We ran scalar-relativistic r2SCAN on the helium–fluorine neutral-atom pair in isolation (lowest electronic state found, positive if the F end is positive) and found that its dipole moment μ at an interatomic distance of 0.05 Å is 0.33 D, its dipole moment μ at an interatomic distance of 0.07 Å is 0.74 D, its dipole moment μ at an interatomic distance of 0.1 Å is 1.64 D, its dipole moment μ at an interatomic distance of 0.125 Å is 2.41 D, its dipole moment μ at an interatomic distance of 0.15 Å is 2.99 D and its dipole moment μ at an interatomic distance of 0.2 Å is 3.46 D. We ran r2SCAN ΔSCF on r2SCAN+rVV10 geometries on a Cl atom (bonded to Si; accepting 2 H bonds from O; one of 2 alike) of intact adsorbed Si2Cl6 on hydroxylated α-Al2O3(0001) surface with 15.3 bridging OH groups per nm² (coverage 0.73 per nm²) (remark: its lab check passed, but had no case like this; partly dissociated, with a bond stretched by over 18%; a bond of the surface opens) and found that its binding energy Eb of the chlorine 2p3/2 level with respect to the vacuum level of the surface without adsorbates (calibrated to one measured line) is 202.19 eV. We ran r2SCAN meta-GGA on Si (Fd-3m, No. 227) (in shear on (001) along [100], other stresses relaxed) and found that its ε⊥ (normal to the slip plane) at shear strain γ = 21% is 1.7 %. We ran HSE06-D3(BJ)//r2SCAN+rVV10 on the reaction O-H* + PH2(tBu) → O-PH(tBu)* + H2 (PH2(tBu) = (tert-butyl)phosphine) on amorphous SiO2 with 4.1 OH/nm² (1.45 nm² cell) (remark: r2SCAN+rVV10 missed its lab check on barriers; one patch of a glass that a learned potential made; the slab has a lower form) and found that its activation barrier from the adsorbed state is 2.92 eV and its transition-state level, with the zero of energy at the separated reactants is 1.94 eV. When a free-standing (100) film of 6 cation layers cut from monoclinic (P21/c) HfO2 (with 1 × (O added as a peroxide) on each face per 27 Å² cell) is calculated with r2SCAN on r2SCAN+rVV10 geometries (remark: not checked against measurements), the surface energy γ (mean of both faces, relative to the crystal and free O2 at 0 K) is 2.26 J/m^2, the energy measured from the monoclinic (P21/c) bulk and a reservoir of free O2 at 0 K is 640.7 meV per cation, the chemisorption energy per O from O2 as a peroxo species on the bare film (negative when favoured) is 0.508 eV and the abs(E_vac(top face) − E_vac(bottom face)) is 0.92 eV. We ran rev-vdW-DF2 on an adatom of Ti on the Se face on free-standing monolayer WSSe (Janus 2H) (remark: such values missed their lab check) and found that its ε(+2/+1) − Ev is -0.38 eV, its Ec − ε(+2/+1) is 2.13 eV and its CTL (+2/+1) w.r.t. vacuum is -6.02 eV. We ran harmonic transition-state theory on optB88-vdW//rev-vdW-DF2 on the reaction cyclo[CH(SiI3)CHCHCHCH]* → cyclo[CH(SiI2)CHCHCHCH]* + I* on Si-terminated C49-TiSi2(021) (axes a < c < b) (remark: the same calculation in rev-vdW-DF2 missed its lab check on barriers) and found that its decadic logarithm of the forward rate coefficient in s⁻¹ at 200 °C is 7.7, its decadic logarithm of the forward rate coefficient in s⁻¹ at 300 °C is 8.6, its decadic logarithm of the forward rate coefficient in s⁻¹ at 400 °C is 9.2, its log10 kb (s⁻¹ per site, unit coverages) at 300 °C is 1.3 and its reactive sticking coefficient at 300 °C (log10) is -0.1. When Al replacing Si in zircon-type HfO4Si (net spin 1 μB at charge 0 and 0 μB at charge -1) is calculated with HSE06 hybrid DFT (remark: the same atoms are lower as another defect; such values missed their lab check), the energy of the effective phonon mode at charge 0, 1D configuration coordinate for the 0/-1 transition is 28 meV, the reorganization energy in charge state -1, from the optimized geometry of charge state 0 is 1.35 eV, the Huang–Rhys S of the final charge state -1 after a vertical transition at the geometry of charge state 0 is 34, the energy of the effective phonon mode at charge -1, 1D configuration coordinate for the 0/-1 transition is 34 meV and the 0 K emission peak width (FWHM) for capture of a CBM electron by the 0 charge state is 0.60 eV. When aqueous-phase Sn–O bond scission via O-attack of NH2OH on the SnO2 model cluster Sn(OH)3-OSn(OH)3 (3 further explicit waters, etchant at 1 mol/L, a path on which the metal first binds the new group) is calculated with ωB97M-V/SMD//B3LYP-D4 (remark: this method missed its lab check; includes the metal's uptake of water; the metal may hold too few waters; forms with a further bridge, which can be much lower, were left out), the ΔG of INT3 vs. separated reactants (bond intact, new ligand other than H2O on the metal, 25 °C) is -50.7 kJ/mol and the relative free energy of the product complex (PC) at 25 °C, with the sum of the isolated reactants set to zero is -50.1 kJ/mol. When the reaction Ru(PhEt)(chd)* → Ru(chd)* + PhEt* on Ru(10-15) (PhEt: ethylbenzene, chd: 1,3-cyclohexadiene) is calculated with rev-vdW-DF2 (remark: this method missed its lab check; a bond is so stretched that an adsorbate may be little more than its pieces; the barrier may be too low, as DFT didn't follow the whole path), the activation barrier relative to the adsorbed reactant is 0.14 eV. When tetragonal Ge3Nb5 (r2SCAN structure) is calculated with LAK, the ⟨vF⟩ is 3.57 ×10⁵ m/s. When Al(CH3CH(CH2)CH3)Cp adsorbed on Al-terminated γ-TiAl(110) is calculated with rev-vdW-DF2, the minimum Al-Al bond length between adsorbate and surface is 2.72 Å, the smallest bond length between Al of the adsorbate and Ti of the surface is 2.73 Å, the smallest bond length between C of the adsorbate and Al of the surface is 2.40 Å, the max. Al-C bond length (adsorbate) is 2.25 Å and the maximum C-C bond length within the adsorbate is 1.54 Å. We ran PBE0-D3(BJ)//ωB97X-D3(BJ) on the unimolecular decomposition of TaCl5(CO)(g) to TaCl4(CO)(g) and Cl(g) (remark: not checked against measurements) and found that its energy required to break the bond at T = 0 K is 3.41 eV. When NiSi2 (Fm-3m) (r2SCAN structure) is calculated with LAK + Boltzmann transport with a constant relaxation time (remark: the same calculation in r2SCAN missed its lab check on Hall coefficients for a constant mean free path; the mean Hall coefficient's sign depends on the scattering that is assumed), the ordinary low-field Hall coefficient RH at 295 K (negative for electrons) is 4.16 ×10⁻¹⁰ m³/C. We ran RPBE on r2SCAN+rVV10 geometries on the TiN/o-Hf0.5Zr0.5O2/TiN stack in short circuit ((001)-oriented Pca2_1 film, Ti-terminated (111) electrodes) (8 cation planes thick, ordered alloy, at -1% biaxial strain, rock-salt TiN strained to fit the film, abrupt single-domain model, polarization counted from cubic fluorite) (remark: the same calculation in HSE06 missed its lab check) and found that its Schottky barrier for electrons ΦBn (P away from the contact) is 0.91 eV, its Φn (P pointing toward the interface) is 0.82 eV, its hole SBH at the interface on the tail side of the polarization vector is 3.28 eV and its hole Schottky barrier height with polarization pointing toward the interface is 3.37 eV. We ran ωB97M-V/SMD//B3LYP-D4 on hydrolysis of B(OH)2–NHSiH3 (a cluster mimicking SiBN) at the B–N bond promoted by H3PO4(aq) (3 further explicit waters, etchant at 1 mol/L, associative path) (remark: this method missed its lab check; in ωB97M-V/SMD it lies below a neighboring minimum, so is no barrier from that side) and found that its G(TS2) − G(separated reactants) for H transfer at 25 °C is 18.4 kJ/mol.